First-principles data

| Formula | Case | Method | Remark | NQCC C_Q for ¹⁷O [MHz] | Electric field gradient asymmetry parameter |
|---|---|---|---|---|---|
| a-InGaZnO$_4$ (low density, 5.24 g/cc) | O atom (neighbours Ga at 1.75 Å (which has 3 O), Ga at 1.90 Å (4 O), Zn at 1.96 Å (4 O); 2.95 Å from the defect) at an O vacancy (charge +2; the missing O was bonded to 2 In and 1 Ga; nearest metals In at 2.4 Å, Ga at 2.5 Å, In at 2.6 Å, Ga at 3.2 Å and In at 3.4 Å) | HSE06 on r2SCAN geometries | such values missed their lab check; a learned potential made the glass | -5.38 | 0.77 |